Compound  Space group  Method  Result
magnesium titanium tantalum nitride (Mg₃Ti₂TaN₆)  C2/m  r2SCAN  electric field gradient Vzz at Ti -0.73 ×10²¹ V/m²; (Vxx − Vyy)/Vzz at the Ti site 0.40; magnitude of e²qQ/h at the Ti site 4.33 MHz; highest-frequency Ti NQR line 0.913 MHz; electric field gradient Vzz at Ta -3.85 ×10²¹ V/m²; (Vxx − Vyy)/Vzz at the Ta site 0.94
Mo5Cr4  I4/mmm  r2SCAN  electric field gradient Vzz at Cr -1.57 ×10²¹ V/m²; (Vxx − Vyy)/Vzz at the Cr site 0.96; magnitude of e²qQ/h at the Cr site 5.69 MHz; highest-frequency Cr NQR line 3.25 MHz